Simulation summary

compound  symmetry  system  theory  remark  result
C22H12Se4  P-1  on the lattice of C22H12S4  r²SCAN+D3(BJ)  -  mean electron effective mass 1.72 m_e
SrGaAlS4  P4/nbm  -  GGA-PBEsol  -  lowest optical phonon at the zone centre (negative if imaginary) 58.13 cm⁻¹
orthorhombic Ag2Al  #59  -1.5% equibiaxial strain in (001)  MS0  -  calculated band gap 0.00 eV
InB6As7  R3  -  WC  -  formation energy 0.09 eV/atom
tetragonal Ca2SnPbAsP  #99  +1% equibiaxial strain in (001)  r²SCAN  -  volume 27.7 Å³/atom
trigonal ordered BaCl1.5Br0.5  #164  -  HSE  -  density 4.176 g/cm³; mean distance to the nearest neighbour 3.217 Å; lattice constant a 5.267 Å; mean distance from the Cl site to its first shell of neighbours 3.341 Å
orthorhombic Au6InSn  #69  -  GGA-PBEsol  -  density of states within about 0.4 eV of the Fermi level 0.330 states/eV per atom
NaCl-type cadmium(II) telluride  -  +0.75% equibiaxial strain in (111)  optB88-vdW  -  density of states within about 0.2 eV of the Fermi level 0.508 states/eV per atom; mean Fermi velocity 5.510 10⁵ m/s
trigonal Mg2Y3Tl  #164  -  HSE  -  density of states within about 0.2 eV of the Fermi level 0.544 states/eV per atom
tetragonal V2Al  #140  -  GGA-PBEsol  -  density of states within about 0.2 eV of the Fermi level 0.932 states/eV per atom; spin polarisation near the Fermi level -1.86 %; shear modulus (Hill average) 52.30 GPa; Young's modulus (Hill average) 140.9 GPa; largest spin moment on one atom 0.237 μB; energy relative to the I4/mmm structure 270.8 meV/atom
GaAlN2  C2/m  -  GGA-PBEsol  -  volume 8.9 Å³/atom
monoclinic ordered Sr0.5Ca0.5Cu2O3  #11  -  r²SCAN  -  bulk modulus 62 GPa
Sr2FeCuO4  C2/m  at 1.5 GPa  r²SCAN+rVV10  -  largest spin moment on one atom 2.552 μB
trigonal HfPtS3Te  #156  +1.5% axial strain in the [0001] direction  r²SCAN+rVV10  doubtful  hole mass (harmonic mean over directions) 1.828 m_e
Na2Cu2CaBi2  R-3m  -  GGA-PBEsol  -  density of states within about 0.2 eV of the Fermi level 0.128 states/eV per atom; shear modulus (Hill average) 22.98 GPa; Young's modulus (Hill average) 56.75 GPa; elastic constant C11 91.14 GPa; elastic constant C12 33.49 GPa; elastic constant C13 16.60 GPa
rhombohedral Ag2TeBr6  #148  R3 configuration, 67% heteroatomic pairs  r²SCAN+D3(BJ)  -  lattice constant a 7.020 Å; lattice constant c 18.44 Å; density 5.207 g/cm³; mean distance to the nearest neighbour 2.750 Å
LaZn4Ga2  Cmmm  at 5 GPa  HSE  -  volume 17.4 Å³/atom
orthorhombic Ti3Pd3GeSi2  #44  -  SevenNet-0 (machine-learned potential)  -  shear modulus (Hill average) 14.91 GPa; Young's modulus (Hill average) 43.09 GPa; Poisson's ratio (Hill average) 0.445; longitudinal speed of sound in a polycrystal 4.867 km/s; transverse speed of sound in a polycrystal 1.528 km/s; elastic Debye temperature 201.1 K
monoclinic Y4AsN2Se  #10  -  HSE  -  elastic Debye temperature 441.6 K
triclinic C12H4F4I2O2  #2  -  rVV10  -  bulk modulus 13 GPa
MnNi6Ga  P4/mmm  -1.6% uniaxial strain along [001]  GGA-PBEsol  -  mean transverse strain 0.637 %
tetragonal Cu9InSn2  #123  -  PET-OMat-S (machine-learned potential)  -  bulk modulus 103 GPa
orthorhombic V6Cu3Ag  #38  -2% equibiaxial strain in (100)  vdW-DF2  -  density of states within about 0.2 eV of the Fermi level 0.787 states/eV per atom
cubic VAg3  #221  -  r²SCAN  -  elastic Debye temperature 234.8 K